Q: What does GGA-PBEsol give for Cl substituting for Si at the (211) twin boundary in C11b WSi2 (one solute atom per 0.85 nm²) (remark: not checked against measurements)?
A: The segregation energy from a substitutional site in bulk WSi2 (negative if bound) (most stable site) is -1.65 eV.